DFT results

- the reaction CHC* + O* → C2* + OH* on Ir(111): harmonic transition-state theory on rev-vdW-DF2 (remark: this method missed its lab check on barriers) common logarithm of the rate constant of the forward reaction in s⁻¹ per site, at 200 °C and unit coverages -3.0, common logarithm of the rate constant of the forward reaction in s⁻¹ per site, at 300 °C and unit coverages -0.1, common logarithm of the rate constant of the forward reaction in s⁻¹ per site, at 400 °C and unit coverages 1.9, log10(k_rev/s⁻¹) at 300 °C, per site at unit coverages 8.0
- BCl* → B* + Cl* on Mo(111): harmonic transition-state theory on rev-vdW-DF2 (remark: this method missed its lab check on barriers; the saddle has no imaginary mode on a rigid slab; the saddle is mainly another motion than the bond's breaking) log10 kf(200 °C) in s⁻¹ 12.3, log10 kf(300 °C) in s⁻¹ 12.4, log10 kf(400 °C) in s⁻¹ 12.4, log10(k_rev/s⁻¹) at 300 °C, per site at unit coverages 4.7